| compound | system | method | remark | result |
|---|---|---|---|---|
| Ti-doped polar orthorhombic Hf0.5Zr0.5O2 (Pca2₁) with Ti on 6.25% of cation sites | (001)-oriented film at -2% biaxial strain, single Hf15Zr15Ti2O64 special quasirandom structure, lowest unconstrained polarization-switching path found for 32 formula units | r2SCAN+rVV10 | not checked against measurements; the path passes a structure below both polar states | energy barrier to polarisation reversal, ΔEb 30.1 meV per formula unit |
| AlN in the wurtzite structure | (0001) thin film, -3% epitaxial strain, lowest unconstrained path found for ferroelectric switching of 48 f.u. | r2SCAN | not checked against measurements | energy barrier to polarisation reversal, ΔEb 105.8 meV per formula unit |
| polar orthorhombic (Pca21) HfO2 with Lu on 6.25% of the cation sites and compensating vacancies on 1.56% of the O sites | stress-free, single Hf30Lu2O63 special quasirandom structure, collective polarization reversal through the Pbcm intermediate with oxygen crossing the cation planes | PBEsol | not checked against measurements | energy barrier to polarisation reversal, ΔEb 169.2 meV per formula unit; total energy change on polarization reversal with the dopant configuration frozen 2.4 meV per formula unit; Ps along c (ΔP/2) 67.0 μC/cm² |
| polar orthorhombic (Pca21) ZrO2 with Ba on 3.12% of the cation sites and compensating vacancies on 1.56% of the O sites | ε = 0% (biaxial), (111) film, Zr31BaO63 SQS supercell, uniform P reversal, oxygen moving across the cation planes via a Pbcm structure | HSE06 on r2SCAN+rVV10 geometries | not checked against measurements | energy barrier to polarisation reversal, ΔEb 155.2 meV per formula unit |
| yttrium- and germanium-doped Pca2_1 ZrO2 with the two dopants on 6.25% and 3.12% of the cation sites respectively and 1.56% of the O sites vacant for charge compensation | zero pressure, single Zr29Y2GeO63 SQS realization, uniform (no nucleation or domain walls) switching through the tetragonal phase | LDA | not checked against measurements | energy barrier to polarisation reversal, ΔEb 28.4 meV per formula unit; total energy change on polarization reversal with the dopant configuration frozen 25.3 meV per formula unit; Ps along c (ΔP/2) 45.7 μC/cm² |
| Ge-doped polar orthorhombic ZrO2 (Pca2₁) with Ge on 6.25% of cation sites | (001)-oriented film at 0% biaxial strain, single Zr30Ge2O64 special quasirandom structure, lowest unconstrained polarization-switching path found for 32 formula units | r2SCAN | not checked against measurements | energy barrier to polarisation reversal, ΔEb 6.0 meV per formula unit |
| wurtzite AlN alloyed with Sc at 45.8% of the cation sites | zero stress, single Al26Sc22N48 SQS, lowest-energy unconstrained switching path found, 48 f.u. reversed | PBEsol | not checked against measurements; the saddle is unconfirmed | energy barrier to polarisation reversal, ΔEb 2.7 meV per formula unit |
| Pca2₁ ZrO2 with Ga on 6.25% and Ta on 6.25% of the cation sites | stress-free, single Zr28Ga2Ta2O64 special quasirandom structure, collective polarization reversal through the Pbcm intermediate with oxygen crossing the cation planes | r2SCAN | not checked against measurements | energy barrier to polarisation reversal, ΔEb 138.1 meV per formula unit; total energy change on polarization reversal with the dopant configuration frozen 2.9 meV per formula unit; Ps along c (ΔP/2) 75.4 μC/cm² |